PBEsol ΔSCF on r²SCAN+rVV10 geometries run on hydroxylated monoclinic ZrO₂ (1̄11) facet with 4.5 μ-OH groups per nm², surface Zr atom (bonded to 6 O, and to O of the adsorbate; 1.8 Å below the adsorbate-free surface's top heavy atom) beside the adsorbed product of the step O-Zr(C5H5)(NMe2)2* + O3 → O-Zr(C5H5)(NMe2)(NMeCH2-OOOH)* (earlier: ZrCp(NMe2)3 binds at O-H and loses NMe2 as HNMe2), adsorbate coverage of 0.75 per nm² (remark: its lab check passed, but had no case like this; its calibration, in a metal, may not carry over; the product may have lower forms; less sure for a transition metal in a compound) finished: E_B(Zr 3d5/2) (adsorbate-free surface E_vac = 0, calibrated to one experimental line) = 186.00 eV